In experiments on Na3Sb (hexagonal, P63/mmc), the density is 2.67 g/cm³ (calculated from crystal structure).
Task: estimate the r2SCAN+rVV10 result for cubic sodium antimonide.
Answer: density 3.09 g/cm³ and cohesive energy 2.09 eV/atom

Q: What does r2SCAN give for hexagonal Ir3TbB2 (space group P6/mmm)?
A: The volume is 13 Å³/atom.

Q: What does r2SCAN give for Lu3TaO7 (space group C2221)?
A: The shear modulus is 91 GPa and the Young's modulus is 230 GPa.

Task: estimate the r2SCAN result for triclinic Ti4N5 (space group P-1).
Answer: bulk modulus 238 GPa